Calculated properties

| Formula | Symmetry | Theory | Calculated direct band gap [eV] |
|---|---|---|---|
| tetragonal YOI (yttrium oxyiodide) | P4/nmm | HSE06 | 4.77 |
| monoclinic Pb3SI3Br | P2_1/m | HSE06 | 2.73 |